solid Re(C13H19)(CO)2 (C13H19 has SMILES C=CCCc1c(C)c(C)c(C)[c-]1C), molecular crystal, space group P21/c, Z = 4 in the primitive cell by rev-vdW-DF2 => mean Re-C bond length 2.203 Å, shortest intermolecular O-H contact 2.38 Å, shortest intermolecular H-H contact 2.16 Å, shortest intermolecular C-H contact 2.76 Å